DFT results

According to PBEsol, YScGa2O6 [P21/c] (-1% biaxial strain in the (001) plane) has a harmonic mean of the directional hole effective masses of 1.162 m_0, a strain energy E<sub>s</sub> of 2.180 meV per atom and a mean in-plane stress (negative in compression) of -2.733 GPa.

According to PBEsol, the copper aluminum gallium oxide Cu<sub>4</sub>AlGa<sub>3</sub>O<sub>8</sub> [#164] has a heat of formation of -1.59 eV per atom.

According to PBEsol, PdAu4 [C2/m] (+1.5% biaxial strain in the (010) plane) has a mean in-plane stress (negative in compression) of 1.672 GPa.

According to mBJ, HfSiC2 [P63mc] (+0.8% biaxial strain in the (0001) plane) (remark: doubtful: the k-points may have missed a band edge, or a crossing of bands) has a conduction-band effective mass of 0.71 m_0.

According to PBEsol, a 2D slab of WMoSe<sub>3</sub>Te (+0.75% in-plane uniaxial strain perpendicular to the shortest lattice vector) has a conduction-band effective mass of 0.50 m_0.

At the SevenNet-l3i5 (machine-learned potential) level, the Y-Sc-Fe compound YScFe<sub>4</sub> [#216] (-1% equibiaxial strain in (001)) shows a V/N of 15.0 Å³ per atom.

At the revPBE level, the tungsten chromium oxide WCrO<sub>6</sub> [#123] (remark: without LO-TO splitting) shows a maximum zone-center phonon frequency (no LO-TO splitting) of 836 cm-1.

According to LDA, Ge<sub>3</sub>Si [#115] (uniaxial [100] strain of +1.5%) (remark: without LO-TO splitting) has a maximum zone-center phonon frequency (no LO-TO splitting) of 400 cm-1.